Calculated properties

Q: What does r²SCAN give for Pd2AuCoSn4 (P-3m1)?
A: The ΔE_f is -0.24 eV/atom.